formula & case & functional & remark & BE(Ir 4f7/2) relative to the Fermi edge with single-line experimental calibration [eV] & binding energy offset of the iridium 4f7/2 photoemission peak from the substrate's own peak [eV] & initial-state component of the Ir 4f7/2 binding energy shift with respect to the substrate line [eV] & final-state contribution to the Ir 4f7/2 core-level shift relative to the substrate peak [eV] \\
\hline
Ir(111) (clean surface) & surface Ir atom (bonded to 9 Ir, and to Si of the adsorbate; 0.1 Å above the adsorbate-free surface's top heavy atom) beside reacted SiMe3Cl (split into C3H9Si (on Ir) and Cl (on Ir)), surface coverage 0.98 nm⁻² & r2SCAN ΔSCF on r2SCAN+rVV10 geometries & its lab check passed, but had no case like this; other products may be lower & 60.37 & -0.44 & -0.60 & 0.16 \\